Simulation summary

DD-PBE0 on HSE06 geometries run on cubic C (space group Fd3̄m), Cu at a substitutional site (CuC), charge +1, spin 1, about C3v symmetry, nucleus: C with 3 C at 1.50 Å and 1 Cu at 1.82 Å, 1.82 Å from the atom with the most spin finished: isotropic ¹³C hyperfine coupling constant = -2.77 MHz, ¹³C anisotropic hyperfine parameter b (A∥ = a + 2b) = -2.13 MHz, spin density integrated over the atom's Voronoi cell = -0.028 electrons
HSE06 run on 4H-CSi (space group P6₃mc), interstitial Ti (Tiᵢ), 4H polytype, charge +1, spin 3/2, about C3v symmetry, nucleus: C with 4 Si at 1.84 to 1.98 Å and 1 Ti at 2.12 Å, 2.12 Å from the atom with the most spin, mean of 3 alike finished: isotropic ¹³C hyperfine coupling constant = -2.23 MHz, ¹³C anisotropic hyperfine parameter b (A∥ = a + 2b) = -1.24 MHz, spin density integrated over the atom's Voronoi cell = 0.140 electrons, l = 1 component of the spin population in the atom's PAW sphere = 0.045 electrons